First-principles data

Co2Sb2TeS (space group P21); OFR2 (remark: doubtful: it includes the strain energy of another functional's geometry); energy of mixing from CoSbS and CoSbTe in the P21/c structure 63.74 meV/atom